r²SCAN gives NiAs-type titanium arsenide [P6_3/mmc] a lowest principal resistivity ρ_min at 300 K (phonon scattering only) of 20.61 μΩ-cm.

r²SCAN predicts that Th2TcOs [Fm-3m] has a magnetic moment per atom of 0.00 μB/atom.

HSE gives YHTe [P-6m2] a magnetic moment per atom of 0.00 μB/atom.

r²SCAN+rVV10 predicts that CuAu-type NaBi has a density ρ of 6.95 g/cc, an E_hull (compound itself excluded from the hull) of -50 meV atom⁻¹, a cohesive energy of 2.23 eV/atom and a total DOS at the Fermi energy of 0.32 per eV per atom. Experiment gives it a density of 6.65 g/cm³ (X-ray).

r²SCAN gives Zr2Os5IrB [I4mm] a magnetic moment per atom of 0.00 μB/atom.

r²SCAN predicts that Tl2Cu2Sn3Se8 [C2/m] has a calculated E_gap of 0.35 eV.

r²SCAN predicts that olivine-type Mg2SiS4 has a magnetic moment per atom of 0.00 μB/atom.

GGA-PBE predicts that YbZr3Ag2 [P4/mmm] has a density ρ of 8.16 g/cc, an E_hull (compound itself excluded from the hull) of 45 meV atom⁻¹, a cohesive energy of 4.35 eV/atom and a total DOS at the Fermi energy of 0.99 per eV per atom.

r²SCAN+rVV10 predicts that LiNbWO6 [R3] has a heat of formation of -2.61 eV/atom.

rev-vdW-DF2 predicts that Cs2HgPdBr6 [I4/mmm] has a calculated E_gap of 0.61 eV.

r²SCAN gives MgCd2P2 [P-3m1] a conduction-band density of states effective mass of 0.81 mₑ, a smallest principal value of the conduction-band effective mass tensor of 0.23 mₑ, an electron effective mass in the heaviest direction of 0.23 mₑ, a vertical energy gap from the conduction band edge to the next band up of 1.62 eV, a hole density-of-states effective mass of 1.61 mₑ and a smallest principal effective mass of holes of 0.29 mₑ.

r²SCAN+rVV10 predicts that NaTlIn2Se4 [I422] has a magnetic moment per atom of 0.00 μB/atom.

r²SCAN+rVV10 predicts that Na3PaTe4 [I-43m] has a volume of 30.2 A^3/atom.

r²SCAN+rVV10 predicts that Ca3GeS4 [R3m] has a calculated E_gap of 1.20 eV.

GGA-PBEsol gives CaNiAl2 [Cmcm] (wavelength: 633, thickness: 10) a minimum ħω_p over polarizations of 3.83 eV, a principal plasma energy ratio ħω_p,mid/ħω_p,max of 0.94, a reflectivity R(λ = 633 nm) of 49 %, a −ε′/ε″ (633 nm) of 0.04, a L* of 76 and an a* (CIE 1976 L*a*b*) of 0.00.

HSE predicts that NaLi2BN2 [I4/mmm] has an electronic dielectric constant of 3.19, a lowest Γ-point optical vibrational wavenumber of -29 1/cm and an ω_max(Γ) with LO–TO splitting of 1861 1/cm.

r²SCAN+rVV10 gives BiCuI [R-3m] a density ρ of 7.12 g/cc.

r²SCAN predicts that V2O5 (vanadium pentoxide) [Pna2_1] has a magnetic moment per atom of 0.00 μB/atom.

r²SCAN gives NiPtZn2 [Pmmm] a magnetic moment per atom of 0.00 μB/atom.

r²SCAN predicts that TlInBr2 [Pmmn] has a conduction-band effective mass of 0.28 mₑ.

r²SCAN+rVV10 predicts that CsCl-type ThBi has a volume of 30.4 A^3/atom.

r²SCAN predicts that anti-Ruddlesden-Popper Sr4P2O [I4/mmm] has a low-frequency dielectric constant of 35.9.

a constant relaxation time in r²SCAN with spin-orbit coupling gives KAuTe [Pmma] (temperature: 600, doping: 20) a constant-relaxation-time thermoelectric power for 10²⁰ electrons/cm³ at 600 K of -142 μV K⁻¹ and a Seebeck coefficient at 600 K and a hole concentration of 10²⁰ cm⁻³ in the constant relaxation time approximation of 227 μV K⁻¹.

r²SCAN gives LuPaO4 [P4/mmm] a volume of 12.5 A^3/atom.